| Formula | Symmetry | System | Functional | Result |
|---|---|---|---|---|
| PtBiTe | Pmn2_1 | in the PtSbTe lattice | PBEsol | frequency of the lowest Γ-point optical mode (negative values denote imaginary frequencies) 50.82 1/cm |
| Hf2TiTe6 | P-3m1 | +2% biaxial strain parallel to (0001), zero out-of-plane strain | r²SCAN+D3(BJ) | frequency of the lowest Γ-point optical mode (negative values denote imaginary frequencies) 16.74 1/cm |
| Li2AlBSe4 | I-4 | - | HISS | frequency of the lowest Γ-point optical mode (negative values denote imaginary frequencies) 87.52 1/cm |
| HfCuSn | F-43m | - | LDA | frequency of the lowest Γ-point optical mode (negative values denote imaginary frequencies) 167.5 1/cm |
| NbAu2 | I4/mmm | - | WC | frequency of the lowest Γ-point optical mode (negative values denote imaginary frequencies) 90.60 1/cm |
| Nb8AsP7 | Cmm2 | +1.6% biaxial strain parallel to (010), zero out-of-plane strain | r2SCAN | frequency of the lowest Γ-point optical mode (negative values denote imaginary frequencies) 88.98 1/cm |
| TiMo2AlN4 | P3m1 | - | PET-OMAD-S (machine-learned potential) | frequency of the lowest Γ-point optical mode (negative values denote imaginary frequencies) 77.41 1/cm |
| Cs2HfCl4Br2 | C2/m | +3% (100) biaxial strain | r2SCAN | frequency of the lowest Γ-point optical mode (negative values denote imaginary frequencies) 31.97 1/cm; mean clamped-ion dielectric constant 2.850; orientationally averaged refractive index in the long-wavelength limit 1.688 |
| La2AlGa | Amm2 | in the La2AlSi lattice | MACE-MPA-0 (machine-learned potential) | frequency of the lowest Γ-point optical mode (negative values denote imaginary frequencies) 56.39 1/cm |
| Pd2CdZn6 | P-62m | - | MACE-MPA-0 (machine-learned potential) | frequency of the lowest Γ-point optical mode (negative values denote imaginary frequencies) 27.97 1/cm |
| VPtTe4 | P-3m1 | - | rVV10 | frequency of the lowest Γ-point optical mode (negative values denote imaginary frequencies) 28.55 1/cm |
| Y2Ni2GeSi | P-6m2 | - | PBEsol | frequency of the lowest Γ-point optical mode (negative values denote imaginary frequencies) 77.18 1/cm |
| GaAl3N3P | Amm2 | - | PET-OMat-S+D3(BJ) (machine-learned potential) | frequency of the lowest Γ-point optical mode (negative values denote imaginary frequencies) 113.1 1/cm |
| Mg3HgS4 | Cmmm | - | PBEsol | frequency of the lowest Γ-point optical mode (negative values denote imaginary frequencies) 48.37 1/cm |
| CsRbThGeS4 | P2/m | - | HSE06 | frequency of the lowest Γ-point optical mode (negative values denote imaginary frequencies) -108.2 1/cm |
| Mg2TiGeO6 | C2/m | - | SevenNet-l3i5 (machine-learned potential) | frequency of the lowest Γ-point optical mode (negative values denote imaginary frequencies) -197.1 1/cm |